## Bi3InSi6O18 (P3)
r2SCANh results
net magnetic moment: 0.00 μB per atom

## pre-perovskite lead titanate
r2SCAN+U results
net magnetic moment: 0.00 μB per atom